Simulation summary

HgP₂ [Pna2₁, #33], Ge-on-P substitution (GeP), 4a site (0.12, 0.44, 0.35), most favorable growth conditions for the defect
functional: r2SCAN with HSE06 band edges
formation energy (E_F = E_g/2): 0.50 eV

MgZn₂S₃ [Imm2, #44], Zn vacancy (VZn)
functional: r2SCAN with HSE06 band edges
remark: further charges may be stable
unpaired electron number in the q = +2 state: 0.00
unpaired electron number in the q = 0 state: 0.00
unpaired electron number in the q = -1 state: 1
unpaired electron number in the q = -2 state: 0.00

Ag₂TeS₃ [Cc, #9], Ag on the Te site (AgTe), growth conditions most conducive to defect formation
functional: r2SCAN with HSE06 band edges
formation energy (E_F = E_g/2): 1.56 eV

Ba2DySbO6 [Fm-3m], O vacancy
functional: r2SCAN with HSE06 band edges
remark: further charges may be stable
free-to-bound emission linewidth at room temperature (electron capture in charge state +1): 0.70 eV